r²SCAN run on Ru_Si substitutional defect at the (011) twin boundary of MnP-type NiSi, boundary loaded with 1.51 solute atoms per nm² finished: shortest Ru-Ni distance = 2.46 Å, shortest Ru-Si distance = 2.46 Å, Bader charge of the Ru solute = -0.35 e, expansion normal to the boundary, relative to the clean one = 0.07 Å